PBEsol gives Li4MnZr2Cl12 [Cmmm] a PBEsol percentage of the other modes' thermal expansion cancelled at 300 K by phonons that stiffen on expansion of 0.0 % and a (∂T/∂P)_S at 300 K from PBEsol of 19.2 K/GPa.
PBEsol gives Li2AgCl3 [P-3m1] a PBEsol percentage of the other modes' thermal expansion cancelled at 300 K by phonons that stiffen on expansion of 5 % and a (∂T/∂P)_S at 300 K from PBEsol of 16.4 K/GPa.
PBEsol gives K2CuP [Cmcm] a PBEsol percentage of the other modes' thermal expansion cancelled at 300 K by phonons that stiffen on expansion of 0.0 % and a (∂T/∂P)_S at 300 K from PBEsol of 17.1 K/GPa.
PBEsol gives KW2O6 [P4/mmm] a PBEsol percentage of the other modes' thermal expansion cancelled at 300 K by phonons that stiffen on expansion of 10 %.